the gas-phase protolysis ScCp2Cl + HI → ScCpClI + CpH by ωB97M-V//ωB97X-D3(BJ) (remark: this method missed its lab check on activation energies) → ΔH‡ (298 K, singlet path, vs. separated reactants) 16.7 kJ mol⁻¹
the reaction Si2H6* → 2 SiH3* on Co/Si-terminated CoSi(100) precovered with 2.6 acac per nm², 1.56 nm² cell, acac: acetylacetonate by r2SCAN+rVV10//rev-vdW-DF2 (remark: the same calculation in rev-vdW-DF2 missed its lab check on clean surfaces' barriers; the barrier may be too high, as the path starts above the reactants' lowest state; the slab's lower magnetic state isn't used; the clean surface's cell may differ in width) → change in apparent activation energy relative to the clean surface, both measured from the gas phase 2.60 eV
shorted metal-ferroelectric-metal structure of Pca2_1 HfO2(111) with Ru(0001) as top and bottom electrodes, 6 cation planes thick, hcp Ru strained to fit the film, abrupt single-domain model, polarization counted from cubic fluorite, with 1 O removed for each outermost cation at its top interface, polarized toward the top interface by LDA on r2SCAN+rVV10 geometries (remark: not checked against measurements; includes any change in the interface's reconstruction) → energy relative to the stoichiometric interface (O2 reference at 0 K, uncorrected) 4.55 eV per O removed
a single Mn adatom on a free monolayer of MoS2, with one top S in 16 missing, unreacted with the surface by rev-vdW-DF2 (remark: the same calculation in r2SCAN+rVV10 missed its lab check) → adsorption energy relative to the isolated gas-phase atom (positive = exothermic) 3.38 eV
low-density non-crystalline InGaZnO4 (mass density 5.53 g/cm³), O atom (neighbours Zn at 2.01 Å (which has 4 O), Zn at 2.10 Å (4 O), In at 2.13 Å (4 O), In at 2.28 Å (6 O); 2.85 Å from the defect) at an O vacancy (charge 0; the missing O was bonded to 1 In, 1 Ga and 2 Zn; nearest metals Ga at 1.6 Å, Zn at 1.8 Å, In at 2.2 Å, Zn at 2.6 Å and Ga at 3.5 Å), 1 eV broadening applied, energy calibrant: measured ZnO peak by r2SCAN with a full core hole (remark: not checked against measurements; a learned potential made the glass) → cross section at the 1st of 4 maxima in the O K-edge NEXAFS spectrum 0.82 Mb, O K-edge XAS intensity at the top of peak 2 of 4 (as a cross section) 1.10 Mb, peak absorption cross section σ_peak at the oxygen K edge (3rd peak out of 4) 0.73 Mb, O K-edge XAS intensity at the top of peak 4 of 4 (as a cross section) 0.43 Mb
CH3N(CH3)NH adsorbed on Pt(111) by rev-vdW-DF2 → net Bader charge of the adsorbate -0.01 e, Δφ on adsorption at 1.29 nm² per adsorbate -1.23 eV, highest harmonic vibrational frequency of the adsorbate 3259 1/cm
[Ag(C2H3O2)(OH)]⁻(aq), linear, singlet, ligand bound by 1 carboxyl O; ligand, in any protonation state: acetate by ωB97M-V/SMD//B3LYP-D4 with no outer waters → WBI of the Ag–O bond to the ligand's carboxyl group 0.23, Wiberg index for the silver–hydroxide bond 0.31
Si(100)-(2×1), with one F on each dimer atom, C atom (bonded to 3 H and N; C-N 1.47 Å; one of 2 alike) of intact adsorbed Zr(NMe2)4, coverage 0.85 per nm² by PBEsol ΔSCF on r2SCAN+rVV10 geometries (remark: its lab check passed, but had no case like this; at best metastable, as a reacted form is lower) → BE(C 1s) relative to E_vac of the surface prior to adsorption (single-line experimental calibration) 291.40 eV
polar o-ZrO2 with 6.25% of the cations replaced by In and 1.56% of the O sites left vacant as compensation, film orientation (001), biaxial strain -2%, one Zr30In2O63 SQS, switching path: uniform, polar ↔ spacer layer swap by r2SCAN+rVV10 → saddle-point volume per cation site 33.13 Å^3, calculated band-gap energy (at the transition state) 4.09 eV
the reaction HCOOH* → COOH* + H* on Ru(0001) precovered with 2.5 acac per nm², 1.59 nm² cell, acac: acetylacetonate by harmonic transition-state theory on RPBE//rev-vdW-DF2 (remark: the saddle is mainly another motion than the bond's breaking; the reactant is unbound in this method, so this means little) → lg(k_fwd/s⁻¹) at 200 °C 13.0, lg(k_fwd/s⁻¹) at 300 °C 13.1, lg(k_fwd/s⁻¹) at 400 °C 13.1
trisilylamine adsorbed on hydroxylated bixbyite In2O3(111), with 3.4 bridging OH per nm², coverage 0.56 per nm², intact by r2SCAN+rVV10 (remark: at best metastable, as a reacted form is lower in r2SCAN+rVV10; a bond of the surface opens) → deformation energy of the substrate 1.93 eV, E_def(adsorbate) 3.97 eV, interaction energy of the deformed adsorbate and surface -7.40 eV, E_ads,nl (nonlocal dispersion part of the adsorption energy) -0.62 eV
lone tantalum (Ta) atom on free-standing pristine monolayer h-BN, lattice stretched 2% in both in-plane directions by r2SCAN+rVV10 (remark: this method missed its lab check) → adsorption energy at the most stable site, relative to the isolated atom (positive = bound) 0.91 eV, energy of the transition state for crossing the sheet, with the free atom as zero 2.75 eV, energy at the most stable site relative to bulk Ta 7.39 eV, formation energy of the pass-through transition state, referenced to bulk Ta 11.05 eV
hydroxylated α-Al2O3(1-102) with 4.1 μ1-OH and 4.1 bridging OH per nm², ordered monolayer of the aminosilane C22H49NSi (O-H* + R-SiMe2(NMe2) → O-SiMe2R* + HNMe2, R = octadecyl), 2.74 × 10¹⁴ molecules/cm², 2 per cell by rev-vdW-DF2 → total number of gauche linkages in the tails 0 per cell, average number of bonds anchoring the adsorbate to the surface 1 per molecule, average Si(molecule)–O(surface) bond distance 1.65 angstrom
gaseous NbCl3(OSiMe3), name: trichloro(trimethylsiloxo)niobium by ωB97M-V//ωB97X-D3(BJ) (remark: not checked against measurements) → adiabatic ionisation energy 6.92 eV
CdTe:N (F-43m, N_N = 2.3×10²⁰ cm⁻³, 1.56% of Te sites), regular array of uncharged dopant atoms, r2SCAN+rVV10-optimized cell of the undoped host, spin-orbit effects omitted by DFT (r2SCAN) (remark: not checked against measurements) → number of mobile holes per impurity atom 1
amorphous In-Ga-Zn-O (In:Ga:Zn = 1:1:2), O atom (bonded to 1 In, 1 Ga and 2 Zn; 3.01 Å from the defect) at an O vacancy with one H 4.8 Å away (charge -1; as H on metal; the missing O was bonded to 1 In and 2 Zn; the metals nearest to the vacant site are In at 1.4 Å, Zn at 2.0 Å, Zn at 2.5 Å, Zn at 3.1 Å and Zn at 3.3 Å) by DFT (r2SCAN) (remark: not checked against measurements; a learned potential made the glass; metals trap two of the electrons, and in HSE06 such forms are almost never as stable as charge +1; without the cell's charged background, about 0.2 eV higher per unit of positive charge; with the core hole its sign may differ) → O 1s binding energy shift without final-state effects, relative to the O average in the defect-free film 0.46 eV, initial-state O 1s core-level binding energy shift relative to the same atom in the defect-free structure 0.21 eV